Computed values

Crystal  Space group  Case  Method  Remark  Result
orthorhombic TaAl2  Pnma  titanium replacing tantalum, site fraction 1/8  r2SCAN+rVV10  -  substitution energy -0.55 eV
trigonal BaGaGeH  P3m1  neutral gallium vacancy, 36-site supercell, all Δμ = 0 relative to the elemental phases  MS0  doubtful: it includes the strain energy of another functional's geometry  formation energy 2.81 eV
monoclinic CoCuAu2In2  C2/m  -  PET-OMat-S (machine-learned potential)  -  volume 19.3 Å³/atom
1T-niobium diselenide  -  scandium replacing niobium, 11.1% Sc doping  HSEsol  -  density of states within about 0.4 eV of the Fermi level 0.417 states/eV per atom
hexagonal Sc3ZnAl3Si2(10-10) slab  P-62m  film thickness 17.4 Å  MACE-MPA-0 (machine-learned potential)  -  surface energy 1.40 J/m2
orthorhombic sodium ozonide(010) slab  Imm2  film thickness 10.8 Å  HSE06  -  calculated band gap 0.00 eV
orthorhombic CaLa3Te4  Cmmm  neutral tellurium vacancy (next to 1 Ca and 5 La), supercell size: 32 atoms  r2SCAN  -  density of states within about 0.4 eV of the Fermi level 0.622 states/eV per atom
Au4Ag5  I4/mmm  -  PET-OMat-S (machine-learned potential)  -  elastic constant C44 32.02 GPa; Poisson's ratio (Hill average) 0.402; longitudinal speed of sound in a polycrystal 3.168 km/s; transverse speed of sound in a polycrystal 1.282 km/s; elastic Debye temperature 165.5 K
monoclinic Y3Zn4Ga4  C2/m  neutral zinc vacancy, 33-site supercell, all Δμ = 0 relative to the elemental phases  PBEsol  -  formation energy 1.26 eV
cubic double perovskite strontium aluminum niobate  -  -  r2SCANh  -  calculated widest gap near the Fermi level 4.374 eV; calculated gap between filled and empty levels 4.374 eV
hexagonal CaAu3Zn3(0001) slab  P6_3/m  film thickness 8.4 Å  PBEsol  -  work function 3.74 eV
monoclinic Pd3Te4  C2/m  -  HISS  -  volume 23.1 Å³/atom
Hg5S3Se2  C2  (100) surface, 14.2 Å film  WC  -  ionization potential 5.58 eV
NiAs-type aluminum phosphide  -  iridium replacing aluminum, site fraction 1/24  r2SCAN  -  lattice constant a 3.605 Å; lattice constant c 5.661 Å; mean distance from the doped site to its 6 nearest neighbours 2.466 Å; change in volume per atom -0.423 %
hexagonal thallium cobalt trichloride  P6_3/mmc  -  HSE06  doubtful: the cells may be in different spin or electronic states, so their differences needn't come from the stated change  calculated band gap 3.00 eV
niobium gallium carbide MAX phase(11-20) slab  P6_3/mmc  film thickness 7.8 Å  HSE06  -  density of states within about 0.2 eV of the Fermi level 0.454 states/eV per atom
Hf4FeGa  P4/mcc  (101) surface, 8.3 Å film  HSE06  -  work function 3.88 eV
tetragonal Pt2Ni(100) slab  I4/mmm  film thickness 4.1 Å  HSE06  doubtful  work function 4.68 eV
Ba4Bi2S  C2/m  (010) surface, 9.6 Å film  r2SCAN  -  surface energy 0.59 J/m2
tetragonal YPd5Al2(100) slab  I4/mmm  film thickness 4.1 Å  HSE06  doubtful  density of states within about 0.2 eV of the Fermi level 0.483 states/eV per atom
chalcopyrite cadmium germanium phosphide  I-42d  -  r2SCAN  -  median energy of the optical transitions 4.071 eV
cubic Ti6IrNi  Pm-3  -  PBEsol+DMFT  -  largest lasting moment of a d shell in the paramagnet 0.211 μB; largest instantaneous moment of a d shell 1.647 μB; mass enhancement of the quasiparticles 1.224
monoclinic Fe4Pt3Pd2  C2/m  -  r2SCAN+rVV10  -  density of states within about 0.2 eV of the Fermi level 0.646 states/eV per atom; spin polarisation near the Fermi level -63.72 %; largest spin moment on one atom 3.328 μB
monoclinic potassium hexabromoiridate(IV)  C2/m  -  TM  -  magnetic moment 0.11 μB/atom
alpha-PbO2-type titanium dioxide  -  barium replacing titanium, site fraction 1/16  PET-OMat-S (machine-learned potential)  -  substitution energy 5.90 eV
tetragonal Sc12TiAl3  P4/mmm  tantalum replacing scandium (site 1 of 5), site fraction 1/24  SG4  -  substitution energy 0.36 eV
tetragonal HZO  P4/nbm  -  MACE-MPA-0 (machine-learned potential)  -  formation energy -3.57 eV/atom
SrCaMgPAs  Cmc21  -  PBE0  -  calculated widest gap near the Fermi level 2.525 eV; calculated gap between filled and empty levels 2.525 eV
orthorhombic RuNi5  Amm2  -  r2SCAN  -  density of states within about 0.4 eV of the Fermi level 1.232 states/eV per atom; spin polarisation near the Fermi level -53.82 %; largest spin moment on one atom 1.085 μB
monoclinic Ag7Cu2(100) slab  C2/m  film thickness 13.0 Å  LDA  doubtful: it includes the strain energy of another functional's geometry  surface energy 1.50 J/m2
orthorhombic Mn2CoB2  Cmmm  -  LDA  -  density of states within about 0.4 eV of the Fermi level 0.886 states/eV per atom; spin polarisation near the Fermi level -1.89 %; largest spin moment on one atom 1.468 μB
Hf2TaSe3Te3  P3m1  neutral Se vacancy (site 2 of 3), 36-atom cell  HSEsol  -  density of states within about 0.4 eV of the Fermi level 0.356 states/eV per atom